We ran vdW-DF3-opt2 on AlB2 (11-20) in P6/mmm (7.5 Å film) and found that its surface energy γ is 2.27 J/m2.